DFT results

ordered Cd0.625Hg0.375Te in Pm, +3% equibiaxial strain in (010); DFT (LDA); half-trace of the in-plane stress tensor (compression negative): 1.994 GPa
ordered Mg0.5Zn0.5Al2O4 in F-43m; DFT-PBEsol (remark: doubtful); directional harmonic mean hole mass ⟨1/mh*⟩⁻¹: 1.076 m_e
hexagonal BN, uniaxial strain ∥ [0001]: -1.5%; rev-vdW-DF2; me*: 0.50 m_e
BeZnSeTe in R3m; PBE0@PBE; theoretical band gap Eg: 2.70 eV